{"formula": "inward diffusion of O at the Si-terminated IrSi(011) surface", "case": "axes b < a < c, the most weakly bound atom of an adsorbed layer of 10.2 O atoms/nm² (8 per cell), with the others left on the surface, from its most stable site on the surface to that up to 2.15 Å deep", "xc": "BEEF-vdW + harmonic transition-state theory on rescaled rev-vdW-DF2 geometries and vibrations", "remark": "not checked against measurements; the layer reconstructs the surface, and other reconstructions may be lower; a whole plane shifted sideways, so it may depend on the slab's size; the highest saddle may be that of a move along the surface; the saddle leads to a state with a displaced host atom", "base-10 logarithm of the rate constant in s⁻¹ at 200 °C": -15.4, "base-10 logarithm of the rate constant in s⁻¹ at 300 °C": -10.5, "base-10 logarithm of the rate constant in s⁻¹ at 400 °C": -7.0}
{"formula": "tetragonal CuAl2 (copper dialuminide)", "sg": "I4/mcm", "case": "unsupported (110) film with a thickness of 3.11 nm, made, 29-atomic-layer slab with two Al-terminated surfaces, each cleaved 1.35 Å above the underlying Al layer, top side carrying an ordered N adlayer of 4.9 × 10¹⁴ atoms/cm²", "xc": "PBEsol on rescaled r²SCAN geometries", "Fermi-level DOS normalized per conductor atom [states/(eV atom)]": 0.371}
{"formula": "hexagonal SiC (silicon carbide)", "sg": "P63mc", "case": "Si replacing C at the Si-core 90-degree Shockley partial dislocation in the basal plane, 4H polytype, Burgers vector 1/3⟨1-100⟩, line along ⟨11-20⟩, glide plane (0001), core structure: glide set, with the single-period reconstruction, one defect per 12.3 Å of line", "xc": "r2SCAN meta-GGA", "remark": "this method missed its lab check in Si", "binding energy to the dislocation in charge state 0 (positive = attractive) [eV]": 2.39, "binding energy to the dislocation in charge state +1 (positive = attractive) [eV]": 3.10}
{"formula": "S replacing a dangling-bond N atom whose three back-bonds go to Ga, near the SiO2/GaN interface on the polar faces of GaN", "case": "interface 2 (SiO2 on N-polar GaN(000-1)), 1.1 Å into the GaN", "xc": "HSE06 hybrid DFT", "remark": "one site in one model; not checked against measurements", "passivation reaction energy (negative if exothermic) exchanging atoms with orthorhombic S8 and N2 molecules (Fermi level at mid-gap of GaN) [eV]": -1.53}